First-principles data

Within r2SCAN, intermetallic La₂Au in C2/m is found to have a reflectivity (450 nm) of 64 %, a reflectivity (550 nm) of 69 %, a reflectivity (633 nm) of 70 % and a reflectivity (650 nm) of 70 %.
Within r2SCAN, intermetallic Zr₄Ni₃Al₁₆ in P4/mmm is found to have a reflectivity (450 nm) of 51 %, a reflectivity (550 nm) of 50 %, a reflectivity (633 nm) of 52 % and a reflectivity (650 nm) of 53 %.
Within r²SCAN+rVV10, germanium disulphide (GeS₂) in Ibam is found to have an energy above the convex hull of 39 meV/atom, a cohesive energy of 3.77 eV atom⁻¹ and a theoretical density of 2.94 g/cm³. Experimentally, GeS2 (orthorhombic, Fdd2) has a density of 2.94 g/cm³ (single crystal). Experimentally, GeS2 (phase not stated) has a cohesive energy of 3.63 eV per atom (heats of formation).
Within r²SCAN+U, Fe₃(O₂)₄(PO₄)₂ in C2/m is found to have a largest local spin moment inside an integration sphere of 3.87 Bohr magnetons.
Within r²SCAN+rVV10 shifted to the HSE06 gap, potassium manganese selenide (KMnSe₂) in P1̄ is found to have a calculated onset–gap separation (E_onset − E_gap) of 0.17 eV, a photon energy hν at the 10 per micron onset of direct absorption of 1.31 eV, a direct absorption coefficient at 589 nm of 7.7 per μm and a theoretical maximum power conversion efficiency of a 0.5 μm thick solar cell from direct absorption of 26.2 %.
Within r²SCAN+rVV10, ordered TaTe₀.₅S₁.₅ in Imm2 is found to have a mean imaginary dielectric constant ε₂ due to interband transitions at wavelengths of 800 to 2500 nm of 7.9.
RaGdSi4N7 in P63mc was studied in r2SCAN, where its number of electrons in occupied 5d states per Gd atom equals 1.4, its VBM-referenced center of mass of the occupied Gd 5d partial DOS equals -3.08 eV, its number of electrons in occupied 4f states per Gd atom equals 7.1, its VBM-referenced center of mass of the occupied Gd 4f partial DOS equals -2.85 eV, its number of electrons in occupied 3p states per Si atom equals 1.2 and its VBM-referenced center of mass of the occupied Si 3p partial DOS equals -4.79 eV.
C₁₀H₁₀Br₆N₂O₂U in P1̄ was studied in r²SCAN shifted to the HSE06 gap + spin-orbit coupling, where its principal refractive index at 589 nm (26° from a) equals 1.69, its index of refraction at 47° to the b-axis for a wavelength of 589 nm equals 1.85 and its index of refraction at 44° to the b-axis for a wavelength of 589 nm equals 2.00.
anti-K2NiF4-type Ca₄Sb₂O was studied in r²SCAN+rVV10, where its number of electrons in occupied 5s states per Sb atom equals 1.8, its VBM-referenced center of mass of the occupied Sb 5s partial DOS equals -8.39 eV, its number of electrons in occupied 5p states per Sb atom equals 5.0, its VBM-referenced center of mass of the occupied Sb 5p partial DOS equals -1.46 eV, its number of electrons in occupied 2p states per O atom equals 5.4 and its VBM-referenced center of mass of the occupied O 2p partial DOS equals -3.81 eV.
La5PtSb2 in Pbam was studied in r²SCAN+rVV10, where its stiffness coefficient c44 equals 40.2 GPa, its stiffness coefficient c55 equals 35.6 GPa and its stiffness coefficient c66 equals 20.9 GPa.
Within r2SCAN, Os-189 Moessbauer spectrometry of skutterudite CeOs₄As₁₂ is found to have an Os Mössbauer isomer shift with respect to the ¹⁸⁹Ir source of 0.46 mm/s.
Within r2SCAN, barium silver lead fluoride (BaAg₂PbF₈) in I4̄ is found to have an enthalpy of formation of -2.3 eV atom⁻¹.
Within r2SCAN, bismuth niobium nickel selenide (BiNbNiSe₃) in P2₁/m is found to have a ħω_p (intraband, unscreened) of 2.43 eV, a smallest eigenvalue of the unscreened plasma frequency tensor of 1.73 eV, a position of the lowest plasmon resonance of 18.45 eV, a percentage of solar radiation absorbed by an opaque slab of 55 %, a luminous transmittance of a 10 nm thick film of 33 % and a spectral width of the indefinite-permittivity range of 0.00 eV.
ordered Cs₀.₅Rb₀.₅BH₄ in P3̄m1 was studied in r2SCAN, where its energy above the convex hull equals 6 meV/atom, its cohesive energy equals 3.16 eV atom⁻¹ and its theoretical density equals 2.38 g/cm³.
Within r²SCAN+rVV10, La3Sb2S in Fddd is found to have an enthalpy of formation of -1.8 eV atom⁻¹.
Within r²SCAN+rVV10, Ba2AuTe2F2 in P-4m2 is found to have a shear modulus μ of 20.9 GPa, a modulus of elasticity in tension of 55.0 GPa, a Poisson ratio of 0.32, a theoretical density of 6.95 g/cm³, a bulk modulus −V(∂P/∂V) of 47.3 GPa and a universal elastic anisotropy (A_U) of 1.4.